Calculated properties

crystal	space group	theory	remark	MgPb2SnS4–MgPb2SnSe4 mixing energy (P2/m endmembers as reference) [meV per atom]
MgPb2S2Se2Sn	P2/m	MACE-MPA-0 (machine-learned potential)	doubtful: the cell and its end members may not have kept one structure	13.68